Simulation summary

| compound | space group | case | functional | remark | computed energy gap [eV] |
|---|---|---|---|---|---|
| FeCuSb2Te2 | Pmc21 | - | SOGGA | not the ground state | 0.00 |
| PdBiAs (001) | P213 | t_film = 6.3 Å | HSE | - | 0.00 |